Calculated properties

Calculations on monoclinic Ba₄Au₂SbP (space group P2/m) with GGA-PBEsol (remark: doubtful) yield an electron effective mass m* of 0.22 mₑ.

With HSE06+D3, we obtain for YAlCl6 (space group C2) (-1% biaxial strain in the (001) plane) (remark: doubtful) an electron effective mass m* of 1.19 mₑ.

Calculations on Ni3Cd (space group Pmm2) with PET-OMat-S (machine-learned potential) yield a cell volume per atom of 13.1 A^3/atom.

With HSE, we obtain for trigonal ordered Mg₀.₅Hg₀.₅S (space group P3m1) a cell volume per atom of 24.3 A^3/atom.